{"formula": "FeAlN2O8", "sg": "C2", "xc": "PBE", "formation energy [eV/atom]": -0.63}